DFT results

[r2SCAN meta-GGA] Rh2Ag3Zn3 (space group Pmma, #51): ΔHf = -0.2 eV/atom
[r2SCAN meta-GGA] Ca2Sb2O7 (space group Fd-3m, #227): ΔHf = -2.3 eV/atom
[r2SCAN meta-GGA] RbTbS2 (space group R-3m, #166): ΔHf = -2.2 eV/atom
[HSE06 hybrid DFT] rock-salt CaTe: ΔHf = -1.8 eV/atom; vs experimental value: formation enthalpy -65 kcal/mol (NaCl type, 298 K)
[r2SCAN+rVV10] La2Te2O7 (space group Fd-3m): ΔHf = -2.3 eV/atom
[HSEsol] PbLu15W7TcO48 (space group P1, #1): ΔHf = -3.0 eV/atom
[r2SCAN meta-GGA] Be7HgPo8 (space group C2, #5): ΔHf = -0.1 eV/atom
[r2SCAN meta-GGA] Mg7MnGa8Al8O32 (space group C2): ΔHf = -2.8 eV/atom
[HSE06 hybrid DFT] ZnFe2O4 (space group R-3): ΔHf = -1.7 eV/atom; vs experimental value: ZnFe2O4 (cubic, Fd-3m): formation enthalpy -1171 kJ/mol, or -1.734 eV/atom
[HSE06+D3] HgCdGeS4 (space group Pc): ΔHf = -0.5 eV/atom
[HSE06+D3] HgInAlS4 (space group I-4, #82): ΔHf = -0.8 eV/atom
[r2SCAN meta-GGA] Ni3Ir13 (space group Amm2, #38): ΔHf = 0.1 eV/atom